{"formula": "rhombohedral NaSnS2", "sg": "R-3m", "xc": "HSE06", "volume [Å³/atom]": 22.0}
{"formula": "Tl2AlH5", "sg": "P4/mmm", "xc": "WC", "mean electron mass [m_e]": 0.24}
{"formula": "tetragonal Ba2Li2CoO2Se2", "sg": "I4/mmm", "xc": "mBEEF", "density of states within about 0.2 eV of the Fermi level [states/eV per atom]": 0.240, "spin polarisation near the Fermi level [%]": -75.77, "largest spin moment on one atom [μB]": 2.101}
{"formula": "ScZrZn2", "sg": "Amm2", "xc": "PBEsol", "energy of formation [eV/atom]": -0.27}
{"formula": "monoclinic AuGeTaO5", "sg": "C2/c", "xc": "MACE-MPA-0 (machine-learned potential)", "volume [Å³/atom]": 14.4}
{"formula": "monoclinic ZrW2S5Se", "sg": "Cm", "case": "at 3 gigapascals", "xc": "SCAN+rVV10", "volume [Å³/atom]": 19.0}
{"formula": "CuSe2", "sg": "P63/mmc", "xc": "rev-vdW-DF2", "density of states within about 0.2 eV of the Fermi level [states/eV per atom]": 0.538}
{"formula": "B5As2P3", "sg": "R3m", "xc": "r2SCAN+D3(BJ)-ATM", "hole mass (harmonic mean over directions) [m_e]": 0.260}